Computed values

Compound	Symmetry	System	Theory	Mean density of states in a window of roughly ±0.2 eV centred on EF [states/eV per atom]	Mean Fermi velocity ⟨vF⟩ [10⁵ m/s]
VNbN2	P3m1	at 3 GPa	DFT-PBE	0.539	2.673